Calculated properties

Formula  Symmetry  Case  Method  Remark  Result
amorphous In-Ga-Zn oxide (In:Ga:Zn = 1:4:1)  -  O atom (bonded to 2 Ga and 1 Zn; 3.23 Å from the defect) at an O vacancy holding two H (charge +2; as one H on metal and a hydroxyl; the missing O was bonded to 3 Ga and 1 Zn; nearest metals Ga at 1.8 Å, Ga at 2.0 Å, Ga at 2.4 Å, Zn at 2.7 Å and Ga at 3.5 Å)  LAK on r2SCAN geometries  such values missed their lab check; a learned potential made the glass; the sign means little, as η is near 1  quadrupole coupling C_Q of ¹⁷O 3.53 MHz
ferroelectric LiTaO3  R3c  gold at an interstitial site  DD-RSH-CAM  the guest may have taken a host atom's site  distance from the Au atom to its nearest neighbour, O (charge +5) 1.96 Å; distance from the Au atom to its nearest neighbour, O (charge +4) 1.99 Å; distance from the Au atom to its nearest neighbour, O (charge +3) 2.16 Å; distance from the Au atom to its nearest neighbour, O (charge +1) 2.18 Å; distance from the Au atom to its nearest neighbour, O (charge 0) 2.19 Å
TaAs  I41md  self-supporting film (orientation (001), thickness 0.59 nm), thickness: 4 atomic layers, termination: asymmetric (Ta on top), top-side adsorbate: ordered F at 8.4 atoms/nm², temperature: 300 K, transport axis: in-plane <100> with the higher conductance  PBEsol on rescaled r2SCAN geometries  not checked against measurements  ballistic conductance per width 4.46 G₀/nm; ballistic conductance per cross-sectional area 0.593 ×10¹⁵ S/m²; ratio to the bulk's ballistic conductance per area 14.6; ratio to the bulk's conductivity (at the same constant relaxation time) 11.2; ratio to the clean film's ballistic conductance (along the same crystal direction) 0.912
β-Si3N4  -  substitutional germanium impurity at the silicon site adjacent to hydrogen at an interstitial site, net magnetization 0 μB (q = +1), 1 μB (q = 0)  HISS  it has rearranged away from the named sites; one charge is never the lowest (negative U); this method missed its lab check  transition level above valence band (+1/0) 4.31 eV; transition level below conduction band (+1/0) 2.31 eV
amorphous In-Ga-O with In:Ga = 1:2  -  O atom (bonded to 2 In and 2 Ga at 1.95 to 2.39 Å), no defects, quench #3  HSE06 on r2SCAN geometries  such values missed their lab check; a learned potential made the glass  quadrupole coupling C_Q of ¹⁷O -2.54 MHz
C  Fd-3m  Sc on C's site, net spin 0 μB at charge +1 and 1 μB at charge 0  DD-r2SCAN  the spin is unsure; may be a broken-symmetry spin state; such values missed their lab check  relaxation energy (charge +1, from the geometry of charge 0) 0.13 eV; Huang Rhys factor (charge +1, from the geometry of charge 0) 1.7; effective phonon energy (charge +1, along the +1/0 configuration coordinate) 78 meV; relaxation energy (charge 0, from the geometry of charge +1) 0.13 eV; Huang Rhys factor (charge 0, from the geometry of charge +1) 1.6; effective phonon energy (charge 0, along the +1/0 configuration coordinate) 80 meV
amorphous 2:1:2 indium-gallium-zinc oxide  -  O atom (bonded to 1 In and 3 Zn; 3.28 Å from the defect) at an O vacancy (charge 0; the missing O was bonded to 1 In, 1 Ga and 1 Zn; nearest metals Ga at 1.7 Å, Zn at 1.8 Å, Zn at 2.6 Å, In at 2.9 Å and Ga at 3.7 Å)  r2SCAN meta-GGA  not checked against measurements; a learned potential made the glass; with the core hole its sign may differ  initial-state O 1s binding-energy shift (relative to its element's mean in the defect-free film) 0.29 eV; initial-state O 1s binding-energy shift (relative to the same atom without the defect) 0.11 eV
GaN  -  substitutional sulfur impurity at the nitrogen site adjacent to a vacant gallium site, net magnetization 1 μB (q = -1), 0 μB (q = -2)  HSE06 + one-dimensional multiphonon theory  such values missed their lab check badly, and real capture can be far faster  direct multiphonon capture cross-section at 300 K (electron capture at charge -1) 1.2e-20 cm²; direct multiphonon capture cross-section at 150 K (electron capture at charge -1) 1.6e-21 cm²; direct multiphonon capture cross-section at 450 K (electron capture at charge -1) 4.3e-20 cm²; direct multiphonon capture coefficient at 300 K (electron capture at charge -1) 3e-13 cm³/s; activation energy of the capture cross-section near 300 K (electron capture at charge -1) 0.08 eV
amorphous 3:2:1 indium-gallium-zinc oxide  -  O atom (bonded to 3 In and 1 Zn; 2.56 Å from the defect) at an O vacancy holding one H (charge +1; as H on metal; the missing O was bonded to 1 In, 1 Ga and 2 Zn; nearest metals Ga at 1.9 Å, Zn at 2.3 Å, In at 2.5 Å, Zn at 2.6 Å and Ga at 3.2 Å)  r2SCAN meta-GGA  such values missed their lab check; a learned potential made the glass; includes a lasting rearrangement of the glass  quadrupole coupling C_Q of ¹⁷O -2.96 MHz; field-gradient asymmetry η 0.28
indium cluster containing 5 atoms, supported on iridium(111)  -  most stable structure that is 3D or stands on the surface  r2SCAN+rVV10  -  shortest In-In distance within the cluster 3.16 Å; shortest distance to a surface Ir atom 2.66 Å; net Bader charge on the cluster 1.85 e; net Hirshfeld spin moment on the cluster 0.0 μB; adhesion energy against the free cluster frozen in this shape (positive if bound) 10.91 eV
AlN in non-crystalline form  -  reaction Al-N + CH3OH → Al-OCH3 + H-N of one molecule with one Al-N bond, one representative scissile bond (1.92 Å), attacked Al centre bound to 4 N, leaving-group N bound to 4 Al at 102°, 106° and 124° to the scissile bond  r2SCAN on r2SCAN+rVV10 geometries  the same calculation in r2SCAN+rVV10 missed its lab check on reaction energies; a learned potential made the glass; other bonds change too; the search is unsure in glasses with a metal; the molecule falls apart with no barrier; the attacked bond doesn't fully break  reaction energy (from the free gas and the empty glass, negative if favourable) 5.02 eV
cubic Y2O3  -  substitutional zirconium impurity at the yttrium site adjacent to a vacant yttrium site, charge -1, spin 1/2, on the Y site with 6 O at a mean 2.28 Å and the Y site with 6 O at a mean 2.28 Å, about C1 symmetry, nucleus: Y with 6 O at 2.11 to 2.40 Å, 2.4 Å from the atom with the most spin  r2SCAN on HSE06 geometries  this charge is never the stable one  net spin on the atom (in its Voronoi cell) -0.007 electrons
As2Se3 in non-crystalline form  -  one N2 molecule, single-cell bottleneck, center-to-nearest-atom distance 2.2 Å in the pristine glass, closest approach 2.96 Å between N and As  r2SCAN+rVV10  a learned potential made the glass; a lower path may be missing  length of the hop over the barrier 6.2 Å; largest net move of an atom of the glass in the hop over the barrier 1.5 Å; barrier of that single hop from its shallower side (at coarser settings) 0.52 eV; barrier of that single hop from its deeper side (at coarser settings) 0.67 eV
AlSb (F-43m) with 6.25% of the Sb atoms replaced by Se (1.1×10²¹ cm⁻³)  -  regular array of uncharged dopant atoms, r2SCAN+rVV10-optimized cell of the undoped host, spin-orbit effects omitted  LAK on r2SCAN geometries  not checked against measurements; one dopant per cell can't show mixed charge states  number of free electrons per dopant 1
Pt on Si's site near the interface of pseudomorphic Si0.75Ge0.25 on Si(001)  -  in Si0.75Ge0.25, 2.1 Å from interface 1, bonded to 4 Si atoms  TASK  one site in one model; one charge is only metastable  transition level above valence band of Si0.75Ge0.25 (+2/+1) -0.24 eV; transition level above valence band of Si0.75Ge0.25 (+1/0) -0.08 eV; transition level above valence band of Si0.75Ge0.25 (-1/-2) 0.87 eV
ordered Hf0.5Zr0.5O2  Pc  substitutional lanthanum impurity at the hafnium site adjacent to a substitutional magnesium impurity at the hafnium site, polar orthorhombic phase, Hf and Zr in alternate (001) planes, charge 0, spin 1/2, about C1 symmetry, nucleus: O with 2 Zr at 2.03 to 2.04 Å and 1 La at 2.36 Å, 2.61 Å from the atom with the most spin  r2SCAN on HSE06 geometries  a lower, rearranged state exists; in a test radical the isotropic part was over 25% off the all-electron value  isotropic ¹⁷O hyperfine coupling a -8.09 MHz; axial ¹⁷O hyperfine coupling b (A∥ = a + 2b) -6.63 MHz
P42/nmc tetragonal HfO2:(V,N), V on 12.5% of cation sites, N on 6.25% of anion sites  -  fully relaxed, single Hf28V4O60N4 SQS  HSE06 hybrid DFT  not checked against measurements; the tetragonal cell is distorted, and is tetragonal only on average  theoretical band gap (counting any defect levels) 3.84 eV
reactant complex of the gas-phase protolysis NiCp2 + CH3C(O)OH → Ni(CH3C(O)O)Cp + CpH  -  in the S = 1 spin state  ωB97X-D3(BJ)  -  H-C distance (bond that the reaction forms) 2.66 Å; H-C Mayer bond order (bond that the reaction forms) 0.00
Si–N bond scission by aqueous HF/HCl in the SiN_x model cluster Si(NHSiH3)(NH2)2-NH2  -  explicit solvation by 3 extra waters, 1 molar etchant in preassociated form, associative channel  r2SCAN-D4/SMD//B3LYP-D4  this method missed its lab check  Gibbs energy of the reactant complex relative to the separated reactants (25 °C) -39.3 kJ/mol; Gibbs energy of the first transition state relative to the separated reactants (Si-O forms, 25 °C) -17.8 kJ/mol; Gibbs energy of the first intermediate relative to the separated reactants (adduct, 25 °C) -48.2 kJ/mol; Gibbs energy of the second intermediate relative to the separated reactants (adduct, 25 °C) -53.7 kJ/mol; Gibbs energy of the third intermediate relative to the separated reactants (adduct, 25 °C) -87.9 kJ/mol; Gibbs energy of the fourth intermediate relative to the separated reactants (adduct, 25 °C) -91.5 kJ/mol
ZnS  F-43m  stretched along [100], otherwise unconstrained  r2SCAN meta-GGA  past the first instability in r2SCAN  shortest Zn-S distance (among the unstrained crystal's neighbours, at the highest stress) 2.67 Å; longest Zn-S distance (among the unstrained crystal's neighbours, at the highest stress) 2.67 Å
amorphous 3:1:1 indium-gallium-zinc oxide  -  H atom (neighbours In at 1.82 Å (which has 4 O), In at 1.93 Å (5 O); nearest O at 2.64 and 2.68 Å) at an O vacancy with one H 3.9 Å away (charge +1; as H on metal; the missing O was bonded to 1 In and 3 Zn; the metals nearest to the vacant site are Zn at 2.0 Å, Zn at 2.1 Å, Zn at 2.4 Å, In at 2.5 Å and In at 3.0 Å)  HSE06 on r2SCAN geometries  such values missed their lab check, which had only other elements; a learned potential made the glass  quadrupole coupling C_Q of ²H 0.064 MHz; field-gradient asymmetry η 0.27
Ti2AlN  P63/mmc  vacancy-mediated gallium diffusion, replacing aluminum, with an aluminum-site vacancy as its partner  PBEsol on r2SCAN geometries  not checked against measurements; activation energies built on it missed their lab check  migration barrier (within the (001) plane) 0.76 eV; top of the highest hop in which the guest moves (above the lowest guest-vacancy pair) 0.67 eV
H elimination from adsorbed Co(CH2CHCH2)(CO)3 to adsorbed Co(CH2CHCH)(CO)3 on Si-terminated CoSi2(111) already carrying 8.1 H/nm²  -  supercell area of 1.49 nm²  harmonic transition-state theory on RPBE//rev-vdW-DF2  the layer has a lower arrangement that the search missed; the barrier may be far too high, as the path may not begin at the reactant's lowest pose; any barrier to entering the layer is left out; may be too fast, as any rise to the separated fragments isn't counted  log10 of the reaction probability per collision from the gas (300 °C, if the layer doesn't block it) -15.4
clean Ru(0001)  -  Si atom (in Cl3Si; bonded to 3 Cl, and to Ru of the surface) of the adsorbed product of the step SiCl4 → SiCl3* + Cl*, surface concentration Γ = 0.99 nm⁻²  PBEsol ΔSCF on r2SCAN+rVV10 geometries  not checked against measurements; the product may have lower forms  core-level Si 2p3/2 binding-energy shift (relative to Si bonded to 4 Cl in gaseous SiCl4, after adding the adsorbate-free surface's work function) -3.48 eV